## Zr2AuAg [P4/mmm]
PET-OMat-S (machine-learned potential) results
formation energy per atom: -0.3 eV per atom

## In1 S1 Sb3 Se3 Te2 [Cm]
r2SCAN+D3(BJ)-ATM results
formation energy per atom: -0.3 eV per atom